First-principles data

With rSCAN, we obtain for Mg$_3$Pd$_2$Cu [P4/mmm] an average DOS within approximately ±0.2 eV of the Fermi level of 0.332 states/eV per atom.
With r2SCAN, we obtain for TiWCoCu [Pmmm] (uniaxially strained by -1% along [001]) an average DOS within approximately ±0.2 eV of the Fermi level of 0.835 states/eV per atom and an average band velocity magnitude at E$_F$ of 3.906 10⁵ m/s.
Calculations on LaPdAg2 [R3m] with AM05 yield an average DOS within approximately ±0.2 eV of the Fermi level of 0.535 states/eV per atom and an average band velocity magnitude at E$_F$ of 4.816 10⁵ m/s.
Calculations on PdNO2Cl6 [Cmmm] (at 1.5 GPa) with HSE06+D3(BJ) yield an average DOS within approximately ±0.2 eV of the Fermi level of 0.194 states/eV per atom, a spin polarisation near the Fermi level of -99.35 % and a largest local magnetic moment (spin contribution) of 0.172 Bohr magnetons.